First-principles data

## RuInS4 in P21/c, #14
MACE-MPA-0 (machine-learned potential) results
lowest optical-branch frequency at the BZ center (negative for an imaginary mode): 58.58 1/cm

## Lu2TaNbN4O2 in Pm
GGA-PBEsol results
lowest optical-branch frequency at the BZ center (negative for an imaginary mode): 62.84 1/cm
orientationally averaged electronic relative permittivity εr,∞: 7.803
directionally averaged long-wavelength refractive index: 2.793

## Ca4SnGeS6 in C2/m, #12
GGA-PBEsol results
lowest optical-branch frequency at the BZ center (negative for an imaginary mode): -91.81 1/cm

## AuRhSe2 in P63/mmc, #194
SevenNet-0 (machine-learned potential) results
lowest optical-branch frequency at the BZ center (negative for an imaginary mode): 22.02 1/cm

## LaCuO2 in P63/mmc
GGA-PBEsol results
lowest optical-branch frequency at the BZ center (negative for an imaginary mode): 29.52 1/cm

## MgLi2SiSe4 in I-42m, #121
PET-OMAD-S (machine-learned potential) results
lowest optical-branch frequency at the BZ center (negative for an imaginary mode): 67.02 1/cm

## Hf5Ga2C3 in R-3m
MACE-MPA-0 (machine-learned potential) results
lowest optical-branch frequency at the BZ center (negative for an imaginary mode): 45.18 1/cm

## C10H16N2O2 in P-1, #2, at 0.5 GPa
r2SCAN+D3(BJ) results
lowest optical-branch frequency at the BZ center (negative for an imaginary mode): 79.38 1/cm

## Ni3In2Sn3 in R-3m
MACE-MPA-0 (machine-learned potential) results
lowest optical-branch frequency at the BZ center (negative for an imaginary mode): -88.57 1/cm